Computed values

Formula, Symmetry, Case, Method, Remark, Result
In4GaAs3Sb2, R3m, "(11-20) in-plane biaxial strain of +1.5%, no out-of-plane cell relaxation", optB88-vdW, -, calculated VBM–CBM gap 0.00 eV
PbGaAlS4, P4/nbm, -, LDA, -, calculated VBM–CBM gap 1.55 eV
VRuRhPt, Pmmm, -, r2SCAN, -, calculated VBM–CBM gap 0.00 eV
Y2RuMg, P4/mmm, -, MACE-MPA-0 (machine-learned potential), -, bulk modulus K 41 GPa
BaZr2As2, I4/mmm, -, r2SCAN, -, "density of states within about 0.2 eV of the Fermi energy 0.705 states/eV per atom; direction-averaged Drude plasma frequency 3.719 eV; ab-plane unscreened plasma frequency 3.870 eV; bare c-axis plasma frequency ω_p,c 3.396 eV; ρ_0λ averaged over transport directions 16.30 10⁻¹⁶ Ω m²; resistivity–mean free path product in the basal plane 14.99 10⁻¹⁶ Ω m²"
GeSi2, I-4m2, -3% (001) biaxial strain, Tersoff (force field), -, volume per atom 20.2 Å^3/atom
GaAl2P3, Imm2, +1% axial strain in the [100] direction, r2SCAN, -, volume per atom 20.5 Å^3/atom
IrPt2Zn, P4/mmm, -, HSE06, -, elastic tensor component C13 200.5 GPa; elastic tensor component C33 365.7 GPa; elastic tensor component C44 136.0 GPa; Hill-averaged Poisson ratio 0.323; polycrystalline longitudinal sound velocity 4.601 km s⁻¹; polycrystalline shear wave velocity 2.355 km s⁻¹
Li2YBiTe4, P2/m, -, HISS+SOC, -, volume per atom 29.2 Å^3/atom
thionyl fluoride, Pca21, -, r²SCAN+D3(BJ), doubtful: two programs disagree under rVV10, unit cell dimension a 5.525 angstrom
In2Ga2AsSb3, Pmm2, -, PET-OMAD-S (machine-learned potential), -, softest optical mode frequency at q = 0 (negative if unstable) 38.68 1/cm
Lu2B, Fm-3m, -, HSE03, -, bulk modulus K 82 GPa